compound, space group, system, functional, result
GdTlSe2(11-20) surface, "R-3m, no. 166", 8.3-Å-thick slab, HSEsol, ionization energy 4.8 eV
TiSn2Pt2Se10, "P3m1, no. 156", -, HISS, calculated gap between filled and empty levels 0.163 eV
TiVWFeCo8, "Cm, no. 8", -, PET-OMat-S (machine-learned potential), bulk modulus 181 GPa
Ti2MoC3, "Pnma, no. 62", -, r2SCAN+rVV10, density of states within about 0.4 eV of the Fermi level 0.329 states/eV per atom